{"compound": "α-cristobalite SiO2(101) with 4.9 single silanols per nm²", "system": "band of the O-H stretch of weakly hydrogen-bonded OH bonded to Si (the lower in wavenumber of 2 such; one mode per cell) at the reacting site before the step Hf-O-H* + HfCl4 → Hf-O-HfCl3* + HCl (earlier: HfCl4 binds at O-H and loses Cl as HCl, then H2O replaces the grafted group's Cl with OH, releasing HCl (three times)), 1.6 nm² cell", "method": "rev-vdW-DF2", "remark": "such values missed their lab check in r2SCAN+rVV10", "harmonic normal-mode frequency [1/cm]": 3530}
{"compound": "diamond cubic Si", "space_group": "Fd-3m", "system": "Ge on Si's site next to interstitial N, charge -1, C1 symmetry, local vibrational mode: the 2nd highest of 2", "method": "RPBE at r²SCAN's lattice", "harmonic mode frequency ω (64-site supercell, Brillouin zone sampled at one point) [1/cm]": 664}